[LDA] hexagonal wurtzite Zn₀.₆₇Mg₀.₃₃O with 4.17% anion-site Se doping, stress-free, Zn₃₂Mg₁₆O₄₆Se₂ SQS supercell, one configuration (remark: the same calculation in r2SCAN+rVV10 missed its lab check): ε∞ perpendicular to c = 4.23, electronic contribution-only relative permittivity ε∞,33, 3 ∥ c = 4.33
[HSE06] wurtzite ZnO with indium substituted on 8.33% of cation sites and a compensating cation-vacancy concentration of 4.17% of cation sites, stress-free, Zn₄₂In₄O₄₈ SQS supercell, one configuration (remark: the same calculation in r2SCAN+rVV10 missed its lab check): ε∞ perpendicular to c = 3.72, electronic contribution-only relative permittivity ε∞,33, 3 ∥ c = 3.78
[HSE06] GaN (wurtzite), Zn content 37.5% and W content 12.5% of cation sites, stress-free, Ga₂₄Zn₁₈W₆N₄₈ SQS supercell, one configuration (remark: the same calculation in r2SCAN+rVV10 missed its lab check): ε∞ perpendicular to c = 5.95, electronic contribution-only relative permittivity ε∞,33, 3 ∥ c = 6.30
[HSE06] wurtzite-type Al₀.₆₇Sc₀.₃₃N doped with hafnium on 8.33% of the cation sites and carbon on 8.33% of the anion sites, stress-free, Al₂₈Sc₁₆Hf₄C₄N₄₄ SQS supercell, one configuration (remark: the same calculation in r2SCAN+rVV10 missed its lab check): ε∞ perpendicular to c = 5.19, electronic contribution-only relative permittivity ε∞,33, 3 ∥ c = 5.59
[LDA] wurtzite GaN with Ca on 25% of the cation sites and Nb on 12.5% of the cation sites, stress-free, one quasi-random Ga30Ca12Nb6N48 cell (remark: the same calculation in r2SCAN+rVV10 missed its lab check): ε∞ perpendicular to c = 6.58, electronic contribution-only relative permittivity ε∞,33, 3 ∥ c = 6.62
[HSE06] w-GaN:Cr with Cr at 4.17% of cation sites, stress-free, Ga₄₆Cr₂N₄₈ SQS supercell, one configuration (remark: the same calculation in r2SCAN+rVV10 missed its lab check): ε∞ perpendicular to c = 5.23, electronic contribution-only relative permittivity ε∞,33, 3 ∥ c = 5.35